Computed values

When rhombohedral CaMg₃O₈ in R3̄ is calculated with r²SCAN+rVV10 (remark: doubtful: it includes the strain energy of another functional's geometry), the energy of mixing from MgO2 and CaO2 in the Pa-3 structure is 11.44 meV/atom.